First-principles data

formula; space group; method; result
LaCu2; P6/mmm; DFT-r2SCAN; "mean linear thermal expansion at 300 K 12.2 ppm/K; mean linear thermal expansion from 300 to 1000 K 12.6 ppm/K; fully quasi harmonic thermal expansion at 300 K 13.1 ppm/K; electrons part of thermal expansion 0.1 ppm/K; mean Gruneisen parameter at 300 K 1.28; thermal pressure at 300 K 2.5 MPa/K"
CeP; Fm-3m; r²SCAN+rVV10; formation energy -1.74 eV/atom
tetragonal CaZr(AsO4)2; I-4m2; DFT-r2SCAN; highest polar longitudinal frequency 955 cm-1
tetragonal ZrNiBC; P4/nmm; DFT-r2SCAN; "plasma energy 4.7 eV; root mean square Fermi speed 0.44 ×10⁶ m/s; coupling weighted logarithmic mean phonon energy 33 meV; coupling weighted root mean square phonon energy 45 meV; lambda times mean square phonon energy 1200 meV²; phonon energy below which half of lambda lies 26 meV"